Computed values

hexagonal wurtzite GaN having Zn on 6.25% of its cation sites and compensating vacancies on 2.08% of its N sites, zero pressure, one Ga45Zn3N47 SQS; HSE06 on r2SCAN+rVV10 geometries (remark: this method missed its lab check); calculated energy gap (counting any defect levels): 1.9 eV
amorphous InGaZnO4 (cooled at 3 K/ps), Ga atom (bonded to 5 O; to 6 O without the defect; 2.33 Å from the defect) at an O vacancy holding one H (charge -1; as H on metal; the missing O was bonded to 2 In, 1 Ga and 1 Zn; nearest metals In at 1.3 Å, In at 2.1 Å, Ga at 2.3 Å, Zn at 2.7 Å and Ga at 3.4 Å); HSE06 on r2SCAN geometries (remark: such values missed their lab check; a learned potential made the glass; metals trap two of the electrons, and in HSE06 such forms are almost never as stable as charge +1); ⁷¹Ga QCC (C_Q): -11.5 MHz